{"formula": "a-ZrO2 with a crystalline Ta3Hf metal gate, interfacial oxygen 2 nm⁻²", "xc": "r2SCAN with HSE06 band edges", "remark": "a learned potential made the glass; doubtful", "p-SBH [eV]": 4.199}